{"formula": "fergusonite LaNbO4", "sg": "C2/c", "case": "(110) surface, 14.6 Å film", "xc": "HSE06", "CBM depth below vacuum [eV]": 0.86}
{"formula": "RbNdS2", "sg": "R-3m", "case": "(11-20) surface, 4.1 Å film", "xc": "HSEsol", "CBM depth below vacuum [eV]": 1.82}
{"formula": "half-Heusler RhSbTh", "case": "(110) face, 4.7 Å thick film", "xc": "TASK", "CBM depth below vacuum [eV]": 2.11}
{"formula": "BiBrMnSe₂", "sg": "Pnma", "case": "(001) face, 12.7 Å thick film", "xc": "r²SCAN", "remark": "not the ground state", "CBM depth below vacuum [eV]": 3.92}
{"formula": "CdSe₃Zn₂", "sg": "P31m", "case": "(101̄0) face, 6.1 Å thick film", "xc": "r2SCAN+D3(BJ)-ATM", "CBM depth below vacuum [eV]": 3.59}
{"formula": "ErSCl", "sg": "Pmmn", "case": "sheet, 1 layer", "xc": "r2SCAN+D3(BJ)", "CBM depth below vacuum [eV]": 6.14}
{"formula": "CdSb₂Sr₂", "sg": "Cmc2₁", "case": "(010) face, 8.8 Å thick film", "xc": "GGA-PBEsol", "CBM depth below vacuum [eV]": 2.44}
{"formula": "MgSb₂Sn", "sg": "I4̄2d", "case": "(110) face, 9.2 Å thick film", "xc": "LDA", "CBM depth below vacuum [eV]": 4.60}